Simulation summary

Within transition-state theory on rev-vdW-DF2//r2SCAN+rVV10 (no better than guessing on published processes), the initial uptake of (1-ethyl-1,4-cyclohexadiene)(ethylbenzene)ruthenium with no inhibitor on H-terminated Si(100)-(2×1) (one H per dimer atom) vs. a-SiO2 (4.1 OH/nm²) (precursor supplied at 10 Pa) (remark: this method missed its lab check on sticking probabilities; first steps on ideal surfaces, not a film's selectivity; one patch of a glass that a learned potential made; the limits are for a further step that takes 1 s or no time; the reference surface relaxed to a lower form; the slab has a lower form; this approach missed its lab check on selectivity; uptake on H-terminated Si is rough; uptake on SiO2 is rough) is found to have a lower limit of log₁₀[r_uptake(H-terminated Si)/r_uptake(SiO2)] at 150 °C of -6.7, a lower limit of log₁₀[r_uptake(H-terminated Si)/r_uptake(SiO2)] at 250 °C of -5.9, a lower limit of log₁₀[r_uptake(H-terminated Si)/r_uptake(SiO2)] at 350 °C of -5.3, an upper bound on log₁₀[r_uptake(H-terminated Si)/r_uptake(SiO2)] at T = 150 °C of -0.6, an upper bound on log₁₀[r_uptake(H-terminated Si)/r_uptake(SiO2)] at T = 250 °C of 1.9 and an upper bound on log₁₀[r_uptake(H-terminated Si)/r_uptake(SiO2)] at T = 350 °C of 1.9.